[all-electron r2SCAN ΔSCF on r2SCAN+rVV10 geometries] gaseous zinc dichloride (ZnCl2), Zn atom (bonded to 2 Cl), isolated molecule (remark: its lab check passed, but lacked some of these elements): core-level Zn 2p3/2 binding-energy shift (relative to Zn bonded to 2 C in gaseous ZnMe2) = 2.12 eV
[HSE06 ΔSCF on r2SCAN+rVV10 geometries] pristine (101̄0)-oriented slab of wurtzite-phase ZnO, surface Zn atom (bonded to 3 O, and to C of the adsorbate; 0.2 Å above the adsorbate-free surface's top heavy atom) beside the adsorbed product of the step ZnEt2 → ZnEt* + Et*, coverage 0.75 per nm² (remark: its lab check passed, but had no case like this; the product may have lower forms): core-level Zn 2p3/2 binding-energy shift (relative to the substrate's own line) = -0.24 eV
[PBEsol ΔSCF on r2SCAN+rVV10 geometries] bare Ni(111), Zn atom (in C2H5Zn; bonded to C, and to 3 Ni of the surface) of the adsorbed product of the step ZnEt2 → ZnEt* + Et*, coverage 1.20 per nm² (remark: not checked against measurements; the product may have lower forms): core-level Zn 2p3/2 binding-energy shift (relative to Zn bonded to 2 C in gaseous ZnEt2, after adding the adsorbate-free surface's work function) = -2.10 eV